Rb2TbErSe4 (P2/m) was studied in hybrid DFT (HSE06) (remark: 4f levels left out), where its calculated energy band gap equals 2.70 eV.

monoclinic GdSO₅H (P2₁/c, no. 14) was studied in hybrid DFT (HSE06), where its calculated energy band gap equals 7.49 eV.

Within r2SCAN+rVV10, C20H10F6 (C2/c) is found to have a calculated energy band gap of 2.33 eV.

Within hybrid DFT (HSE06), orthorhombic Y₂SiP₄O₁₅ (P2₁2₁2, no. 18) is found to have a calculated energy band gap of 7.56 eV.

Within hybrid DFT (HSE06), monoclinic gadolinium iodate (Gd(IO₃)₃) (P2₁/c, no. 14) is found to have a calculated energy band gap of 4.99 eV.

monoclinic SbP₄O₁₂ (P2₁, no. 4) was studied in hybrid DFT (HSE06), where its calculated energy band gap equals 1.26 eV.

monoclinic ordered In₀.₁₂₅Al₀.₈₇₅N (Cm, no. 8) was studied in GW (G0W0@r2SCAN), where its calculated energy band gap equals 5.12 eV.

Within hybrid DFT (HSE06), triclinic SrCaNiP₂O₈ (P1̄, no. 2) is found to have a calculated energy band gap of 4.97 eV.

monoclinic Ta₂CaSr₃O₉ (P2₁/c, no. 14) was studied in hybrid DFT (HSE06), where its calculated energy band gap equals 5.38 eV.

cubic PtHoSb (F4̄3m, no. 216) was studied in hybrid DFT (HSE06) (remark: 4f levels left out), where its calculated energy band gap equals 0.73 eV.

Within hybrid DFT (HSE06), monoclinic C₁₇H₂₀ClN (P2₁, no. 4) is found to have a calculated energy band gap of 4.78 eV.

Y3O4Cl (Cmcm) was studied in DFT (r2SCAN), where its calculated energy band gap equals 4.85 eV.

triclinic C₂₂H₂₆Br₂N₂O₂ (P1̄, no. 2) was studied in hybrid DFT (HSE06), where its calculated energy band gap equals 3.65 eV.

Within hybrid DFT (HSE06), rhombohedral Mg₉Si₅ (R3̄c, no. 167) is found to have a calculated energy band gap of 0.46 eV.

Within hybrid DFT (HSE06), monoclinic C₈H₁₀Cl₂MnN₄O₂ (C2/c, no. 15) is found to have a calculated energy band gap of 2.84 eV.

Within hybrid DFT (HSE06), AgCo3(HPO4)2(PO4) (C2/c) is found to have a calculated energy band gap of 4.40 eV.

Within hybrid DFT (HSE06), rhombohedral SnZrO₃ (R3̄, no. 148) is found to have a calculated energy band gap of 2.94 eV.

triclinic C₁₃H₁₃ClCuN₂O₃ (P1̄, no. 2) was studied in hybrid DFT (HSE06), where its calculated energy band gap equals 3.20 eV.

hexagonal ordered Hf₂CTe₀.₅Se₀.₅ (P6̄m2, no. 187) was studied in DFT (r2SCAN), where its calculated energy band gap equals 0.00 eV.

Ba2IrOs3O12 (C2) was studied in DFT (r2SCAN), where its calculated energy band gap equals 0.00 eV.

trigonal V₂SmRb₃O₈ (P3̄m1, no. 164) was studied in hybrid DFT (HSE06) (remark: 4f levels left out), where its calculated energy band gap equals 4.97 eV.

TlPbBiCl6 (P-31c) was studied in hybrid DFT (HSE06), where its calculated energy band gap equals 3.69 eV.

Within DFT (r2SCAN), orthorhombic ordered Pd₂Sb₀.₅P₀.₅ (Cmc2₁, no. 36) is found to have a calculated energy band gap of 0.00 eV.

Within hybrid DFT (HSE06), trigonal PbKAsCl₆ (P312, no. 149) is found to have a calculated energy band gap of 3.90 eV.

MgZn2P2 (P-3m1) was studied in GW (G0W0@r2SCAN), where its calculated energy band gap equals 1.39 eV.

triclinic Ti₁₃Te₂₄ (P1̄, no. 2) was studied in hybrid DFT (HSE06), where its calculated energy band gap equals 0.00 eV.

calcite-type nickel(II) carbonate was studied in hybrid DFT (HSE06), where its calculated energy band gap equals 5.38 eV.

orthorhombic KPSeS₂ (Immm, no. 71) was studied in r2SCAN+rVV10, where its calculated energy band gap equals 1.51 eV.

monoclinic Bi₃SbSe₆ (P2₁/m, no. 11) was studied in hybrid DFT (HSE06), where its calculated energy band gap equals 1.15 eV.

monoclinic FeMnSe₄ (P2/m, no. 10) was studied in r2SCAN+rVV10, where its calculated energy band gap equals 0.00 eV.

hexagonal SnZrHfC (P6₃mc, no. 186) was studied in hybrid DFT (HSE06), where its calculated energy band gap equals 0.00 eV.

Within hybrid DFT (HSE06), triclinic Ba₂C₂I (P1̄, no. 2) is found to have a calculated energy band gap of 0.00 eV.